Calculated properties

- Mg2HgTe3 (Cc), interstitial K: the study of a defect (r²SCAN+rVV10, against HSE06's band edges, with one trapped carrier's self-interaction removed) defect formation energy (DFE) with E_F at the center of the band gap, under defect-favoring growth conditions 1.41 eV, energy to form the interstitial from its elemental reservoir at a mid-gap Fermi level -0.56 eV
- α-magnesium sesquicarbide, O_i defect: the study of a defect (r²SCAN, against HSE06's band edges) defect formation energy (DFE) with E_F at the center of the band gap, under defect-favoring growth conditions 4.26 eV, energy to form the interstitial from its elemental reservoir at a mid-gap Fermi level -1.68 eV
- Cd2Ge2AsP3 (C2, monoclinic), Mg_i defect: the study of a defect (r²SCAN, against HSE06's band edges) defect formation energy (DFE) with E_F at the center of the band gap, under defect-favoring growth conditions 1.87 eV, energy to form the interstitial from its elemental reservoir at a mid-gap Fermi level 0.68 eV
- HgZn3Se4 (Pmn21), Na on Zn's site: the study of a defect (r²SCAN+rVV10, against HSE06's band edges) defect formation energy (DFE) with E_F at the center of the band gap, under defect-favoring growth conditions 0.72 eV
- Cu2InGaTe2Se2 (C2, monoclinic), Na_i defect: the study of a defect (r²SCAN+rVV10, against HSE06's band edges) defect formation energy (DFE) with E_F at the center of the band gap, under defect-favoring growth conditions 1.39 eV, energy to form the interstitial from its elemental reservoir at a mid-gap Fermi level -0.40 eV
- ZnH2C4O4 (C2/c, monoclinic), B_C defect: the study of a defect (r²SCAN, against HSE06's band edges, with one trapped carrier's self-interaction removed) defect formation energy (DFE) with E_F at the center of the band gap, under defect-favoring growth conditions 2.23 eV
- Ag2Ga2Se3S (C2), Cu on Ga's site: the study of a defect (r²SCAN, against HSE06's band edges, with one trapped carrier's self-interaction removed) defect formation energy (DFE) with E_F at the center of the band gap, under defect-favoring growth conditions 0.70 eV
- CdI2-type SiS2 (P-3m1), As on Si's site: the study of a defect (r²SCAN+rVV10, against HSE06's band edges) defect formation energy (DFE) with E_F at the center of the band gap, under defect-favoring growth conditions 0.76 eV
- HgGa4Sb4Te (R3m, rhombohedral), H_i defect: the study of a defect (r²SCAN, against HSE06's band edges) defect formation energy (DFE) with E_F at the center of the band gap, under defect-favoring growth conditions 1.66 eV
- wurtzite silicon carbide, Ni_Si defect: the study of a defect (r²SCAN, against HSE06's band edges) defect formation energy (DFE) with E_F at the center of the band gap, under defect-favoring growth conditions 4.01 eV
- hafnium titanate (P2_12_12, orthorhombic), H_i defect: the study of a defect (r²SCAN, against HSE06's band edges, with one trapped carrier's self-interaction removed) defect formation energy (DFE) with E_F at the center of the band gap, under defect-favoring growth conditions -0.21 eV
- magnesium silicide (Fm-3m, cubic), N_i defect: the study of a defect (r²SCAN, against HSE06's band edges) defect formation energy (DFE) with E_F at the center of the band gap, under defect-favoring growth conditions 2.24 eV, energy to form the interstitial from its elemental reservoir at a mid-gap Fermi level -0.19 eV